DFT results

* Rb5As2I2 [Cmce]: r2SCAN+rVV10 As–As nearest-neighbor distance 2.42 Å, Rb–As nearest-neighbor distance 3.51 Å, Rb–I nearest-neighbor distance 3.59 Å
* Cu₆AuSn [P6̄m2]: r²SCAN free-carrier plasma energy without interband screening 6.32 eV, minimum unscreened ħω_p over polarizations 5.75 eV, lowest plasmon energy ħω_pl 11.71 eV, LSPR quality factor −ε′/ε″ (λ = 633 nm) 1.8, fraction of incident sunlight absorbed by an opaque specimen 24 %, luminous transmittance of a 10 nm thick film 35 %
* C₁₆H₁₂K₂N₄O₂₂U [P1̄]: r2SCAN+U K0 18 GPa
* K₂MnVF₆ [Fm3̄m]: r2SCAN+U energy separation between the spin-up and spin-down valence band maxima 2.08 eV, opposite-spin conduction band edge above the CBM 0.14 eV
* NaCrCl₄ [C2/c]: r2SCAN+U+rVV10 magnitude of CQ(Cr) 4.80 MHz, maximum chromium nuclear quadrupole resonance (NQR) frequency 2.40 MHz
* PdAuGa₂ [P2₁/m]: r²SCAN mean atoms-in-molecules (AIM) basin volume for Pd 17.3 Å^3, mean atoms-in-molecules (AIM) basin volume for Au 20.1 Å^3, mean atoms-in-molecules (AIM) basin volume for Ga 13.3 Å^3
* Ca2MnSe3 [Pnma]: r²SCAN electron effective mass me* along the b direction 0.54 m0, a-axis electron effective mass 0.89 m0, electron effective mass along c 1.3 m0
* FeVMoO7 [P-1]: r2SCAN+U site-averaged Fe spin moment (incl. induced contributions) 5 Bohr magnetons
* Tl₂Zr(AsO₄)₂ [P3̄]: r²SCAN energy separation ΔE to the next valence band 0.00 eV
* Y₈GaP₃Se₄ [R3̄m]: r²SCAN Y–P nearest-neighbor distance 2.80 Å, Y–Ga nearest-neighbor distance 2.82 Å, Y–Se nearest-neighbor distance 2.95 Å
* hcp silver [P6₃/mmc]: r²SCAN free-carrier plasma energy without interband screening 9.25 eV, lowest plasmon energy ħω_pl 3.30 eV, threshold photon energy ħω_ib for interband absorption 1.47 eV, above-plasmon transparency window width 0.00 eV, LSPR quality factor −ε′/ε″ (λ = 633 nm) 5.7, fraction of incident sunlight absorbed by an opaque specimen 9 %; vs observed: Ag (Fm-3m): plasma energy = 9.2 eV (optical constants)
* WO3 [Pm]: r²SCAN hole effective mass along the b axis 3.4 m0, hole mass 11° off [101] 4.4 m0, hole mass 8° off [101̄] 14 m0